Within DFT (PBE), the (100) surface of NiCu5 (C2/m) (12.2 Å film) (remark: doubtful: it includes the strain energy of another functional's geometry) is found to have a surface energy of 1.7 J/m2.
tetragonal rutile VO₂ (1 0 0) (6.8 Å thick layer) was studied in r2SCAN+rVV10 (remark: doubtful: it includes the strain energy of another functional's geometry), where its surface energy equals 1.1 J/m2.